DFT results

GGA-PBEsol gives AlInSe<sub>3</sub> in #9 a heat of formation of -0.65 eV/atom.